Computed values

[PBEsol] Ruddlesden-Popper Ba2ZrO4 in I4/mmm, Ir substituting for Zr, 1 in 5: theoretical widest DOS gap near the Fermi level E_F = 2.014 eV, theoretical energy of the lowest unoccupied state relative to the highest occupied state = 0.000 eV
[r2SCAN] Mo2 Ru5 in R-3m: theoretical bandgap = 0.00 eV
[PBEsol] Mg2 S4 Se1 Zn3(010) in Cm, thickness t = 3.9 Å: electron affinity χ = 3.24 eV
[SevenNet-l3i5 (machine-learned potential)] Ga1 Ge1 Mn4 in Cmcm: average volume per atom = 13.5 Å³/atom
[PBEsol] Pb3 Se1 Sn2 Te4(001) in I4/mmm, thickness t = 15.8 Å: specific surface energy = 0.26 J/m²
[mBEEF] MgV2O4 in R3m, Au substituting for Mg (4-fold site), 1 in 4: DOS within ~0.4 eV of E_F = 0.357 states/eV per atom, spin polarization around the Fermi energy = 100 %, total magnetization of the cell = 15 μB, maximum site-projected spin moment = 2.028 μB
[r2SCAN] Ag1 P1 S4 Zn1(100) in I-4, thickness t = 11.3 Å: specific surface energy = 0.30 J/m²
[MS0] K1 Te2 Zr1(11-20) in R3m, thickness t = 8.1 Å: DOS within ~0.2 eV of E_F = 0.574 states/eV per atom
[HSE06] As1 Pd1 Rh1, (10-10) slab, thickness: approx. 11 Å, indexing: ordered cell, substitution: Ni for outermost Pd: theoretical bandgap = 0.00 eV
[r2SCAN+D3(BJ)] As2 Te1 in P-3m1, neutral Te-site vacancy (6-fold site), Te-rich environment, 63 atoms per supercell (remark: doubtful): energy of formation = 1.54 eV
[PBEsol] As1 In3 Sb2 in P1, In-site Ge (next to 3 As, 2 In and 1 Sb), on 1 of 18 sublattice sites: substitutional energy = 0.40 eV
[r2SCAN+D3(BJ)-ATM] Cd1 Mg1 Se1 Te1 in R3m: average electron effective mass = 0.16 m_0
[PBEsol] Ga1 In1 Ni6 in P4/mmm, neutral In-on-Ni antisite defect (next to 4 In and 8 Ni), 32-atom cell, μ_i = μ_i(pure element): energy of formation = 0.71 eV
[SevenNet-0+D3(BJ) (machine-learned potential)] InAlS3 in C2/m, neutral Al interstitial, 30-atom cell, from the pure elements (remark: doubtful): energy of formation = -1.80 eV
[PET-OMat-S (machine-learned potential)] Au1 Ca6 Sb2 in P-62m (remark: without LO-TO splitting): highest phonon wavenumber at q = 0 (without LO–TO splitting) = 215 cm^-1
[HSE12+SOC] Pb3 S1 Se3 Sn1(010) in Cm, thickness t = 8.5 Å: theoretical bandgap = 1.50 eV
[PBEsol] Al2 Ni1 Ru2(110) in I4mm, thickness t = 6.2 Å: work function = 4.90 eV
[MGGAC] Ba2 Ge1 Sn1 in Amm2: DOS within ~0.2 eV of E_F = 0.274 states/eV per atom, Fermi-surface average of v_F = 2.971 10⁵ m/s
[r2SCAN] Ga1 Ge1 La1 Rh2 in I4mm, Ga-site Si, on 1 of 5 sublattice sites: unit cell dimension a = 4.225 Å, unit cell dimension c = 10.46 Å, average distance from the impurity site to the 5 nearest atoms = 2.444 Å, ΔV_atom/V_atom = -0.677 %
[r2SCAN+rVV10] F2 O4 Pb2 S1 in C2/c, F-site Se, on 1 of 8 sublattice sites: total magnetization of the cell = 1 μB, maximum site-projected spin moment = 0.547 μB
[HSE06] Al2 As1 In2 Sb3 in P-4m2: theoretical widest DOS gap near the Fermi level E_F = 0.815 eV, theoretical energy of the lowest unoccupied state relative to the highest occupied state = 0.815 eV
[TM] TaNbV2O10 in P1, neutral O vacancy (site 8 of 10), 28-atom cell, from the pure elements (remark: doubtful: it includes the strain energy of another functional's geometry): energy of formation = 2.02 eV
[HSE06] Al5 Nb1 Ni1 Ru5 in I-4m2, neutral Ru-site vacancy (next to 6 Al, 2 Nb and 6 Ru), simulation box of 24 atoms: DOS within ~0.4 eV of E_F = 0.218 states/eV per atom
[PBEsol] Mo1 Si10 W4(001) in C2/m, thickness t = 14.8 Å: theoretical bandgap = 0.00 eV
[HSE06] In3Se2S2 in C2/m, (001) surface, 13.3 Å film: DOS within ~0.2 eV of E_F = 0.174 states/eV per atom
[HISS] Ta2NbNi3Al6 in Cm, neutral Al vacancy (site 4 of 6), 36-atom cell: DOS within ~0.4 eV of E_F = 0.462 states/eV per atom
[PBEsol] Ba1 Cl1 N1 Sr1(11-20) in R3m, thickness t = 11.8 Å: electron affinity χ = 1.35 eV
[r2SCAN] As1 In3 P1 Sb1 in Pm, As-site Si (site 1 of 2), on 1 of 4 sublattice sites: substitutional energy = 1.52 eV
[PET-OMat-S (machine-learned potential)] Co2 Cr2 Ni3 Pt1 in Fmmm: polycrystalline shear modulus in the Voigt-Reuss-Hill approximation = 111.2 GPa, modulus of elasticity (Hill average) = 274.2 GPa, Γ-point frequency of the computational cell's topmost phonon branch = 289.6 cm^-1, alloy formation enthalpy from the P4/mmm parent compounds CrCoPt2 and CrCoNi2 = 8.185 meV atom⁻¹, ν_VRH = 0.232, polycrystalline longitudinal elastic wave velocity v_l = 5.519 km s⁻¹
[SCAN+rVV10] Hf1 Pd1 Si1 in Pnma, neutral Si-on-Pd antisite defect, simulation box of 24 atoms: theoretical energy of the lowest unoccupied state relative to the highest occupied state = 0.000 eV
[PET-OMat-S (machine-learned potential)] RuPtNi2Si8 in P-1, Co substituting for Ni, 1 in 6: substitutional energy = -0.35 eV
[PBEsol] Ru5 Sc1 V4(101) in P4/mmm, thickness t = 11.8 Å: specific surface energy = 2.81 J/m²